DFT results

Crystal; Space group; Method; Result
ZnAlF5; #71; DFT-r2SCAN; "3d orbital population per Zn atom (occupied states) 10; barycentre of the filled part of the Zn 3d band referenced to the valence band edge Ev -2.55 eV; 3p orbital population per Al atom (occupied states) 0.5; barycentre of the filled part of the Al 3p band referenced to the valence band edge Ev -3.80 eV; 2p orbital population per F atom (occupied states) 5.7; barycentre of the filled part of the F 2p band referenced to the valence band edge Ev -2.29 eV"
LaRu2AlC; #63; DFT-r2SCAN; "energy width ΔE of the hyperbolic window 0.00 eV; mean interband ε″ (800–2500 nm) 33"
Ti3TeCl7; #156; r²SCAN+U+rVV10; "3d orbital population per Ti atom (occupied states) 2.5; barycentre of the filled part of the Ti 3d band referenced to the valence band edge Ev -2.41 eV; 5s orbital population per Te atom (occupied states) 1.8; barycentre of the filled part of the Te 5s band referenced to the valence band edge Ev -10.14 eV; 5p orbital population per Te atom (occupied states) 4.4; barycentre of the filled part of the Te 5p band referenced to the valence band edge Ev -1.36 eV"
ZnVO3; #63; r²SCAN+U; "a-axis hole mass mh,a 3.7 m_0; hole effective mass along [001] 11 m_0"
UNi5; F-43m; DFT-r2SCAN; "ε2 at 0.5 eV excluding the intraband (Drude) term 92; ε2 at 0.75 eV excluding the intraband (Drude) term 100; ε2 at 1 eV excluding the intraband (Drude) term 60; ε2 at 1.25 eV excluding the intraband (Drude) term 50; ε2 at 1.5 eV excluding the intraband (Drude) term 42; ε2 at 2 eV excluding the intraband (Drude) term 33"
V5W11; #123; DFT-r2SCAN; "intraband plasma frequency 6.56 eV; root mean square (RMS) electron velocity on the Fermi surface 7.64 ×10⁵ m/s; resistivity–mean free path product (ρλ) 9.36 ×10⁻¹⁶ Ω m²; minimum unscreened plasma frequency 6.55 eV; plasma frequency along the direction where it is highest 6.60 eV; ρλ along the most favorable axis 9.26 ×10⁻¹⁶ Ω m²"
K2Na2HgAs2; #166; r²SCAN+rVV10; energy separation ΔE to the next valence band 0.00 eV
Pd7Cu4Au; #164; DFT-r2SCAN; "unscreened Drude plasma energy 3.91 eV; minimum unscreened ħω_p over polarizations 3.55 eV; negative of the ratio of the real to the imaginary part of the permittivity at 633 nm 0.53; αs (opaque sample) 34 %; T_vis of a 10 nm film 28 %; energy width ΔE of the hyperbolic window 0.00 eV"